F2INbO4 (P1)
functional: optB88-vdW
remark: doubtful: the cell and its end members may not have kept one structure
formation energy referenced to the Cc phases of IO2F and NbO2F: 2.996 meV atom⁻¹